Computed values

With BEEF-vdW, we obtain for strontium copper oxide (SrCu2O2) (space group I41/amd) a formation energy of -1.5 eV/atom.
With r2SCAN, we obtain for Mg4OTe3 (space group R3m) (remark: without LO-TO splitting) a maximum zone-center phonon frequency (no LO-TO splitting) of 608 cm⁻¹.
With MACE-MPA-0 (machine-learned potential), we obtain for barium yttrium zirconium oxide (Ba2YZrO6) (space group C2/m) (-1.2% biaxial strain in the (001) plane) (remark: without LO-TO splitting) a maximum zone-center phonon frequency (no LO-TO splitting) of 673 cm⁻¹.
Calculations on the Rh-Pd compound RhPd5 (space group P4/mmm) (-2% biaxial strain in the (100) plane) with PET-OMat-S (machine-learned potential) yield a cell volume per atom of 15 A^3/atom.
Calculations on TlAgCd2F4Cl2 (space group I4mm) (at 1 GPa) with PET-OMat-S (machine-learned potential) (remark: doubtful: it relaxed to a cell whose proportions differ from the given one's by over 8%) yield a softest optical mode frequency at q = 0 (negative if unstable) of -45.78 cm⁻¹.
Calculations on CdHgZnSe3 (space group Cm) with r2SCAN yield a ρ of 6.319 g cm⁻³, a ⟨dNN⟩ of 2.554 Å, an a-axis length of 22.15 Å, a lattice parameter b of 4.229 Å, a length of lattice vector c of 7.308 Å and a lattice parameter β (conventional cell) of 109.2 deg.
Calculations on AlB2N3 (space group P63mc) (-1.5% biaxial strain in the (0001) plane) with PET-OMat-S (machine-learned potential) yield an average lattice thermal conductivity at 300 K of 118.5 W/m-K, a κph(300 K) perpendicular to the c axis of 135.0 W/m-K, a lattice thermal conductivity κL along c at 300 K of 85.36 W/m-K and a κl,avg (300 K, no isotope scattering) of 126.7 W/m-K.
Calculations on In7P3Bi2Sb2 (space group R3m) with LDA yield a calculated energy gap of 0.0 eV.
Calculations on calcium platinum silicide (Ca2Pt3Si) (space group R-3m) with r2SCAN yield a ρ of 10.71 g cm⁻³, a ⟨dNN⟩ of 2.700 Å, an a-axis length of 5.571 Å, a length of lattice vector c of 12.00 Å and an avg. NN distance at the Pt site (12 neighbors) of 2.906 Å.
With PBEsol, we obtain for potassium hafnium iodide (K2HfI6) (space group R-3) (remark: doubtful: it includes the strain energy of another functional's geometry) a formation energy of -1.4 eV/atom.
With PBEsol, we obtain for Y2Mn2IrRuGe4 (space group C222) a cell volume per atom of 17 A^3/atom.
Calculations on Zr4CN3 (space group Pm-3m) with SCAN yield a density of states N(E) averaged over approximately EF ± 0.2 eV of 0.278 states/eV per atom.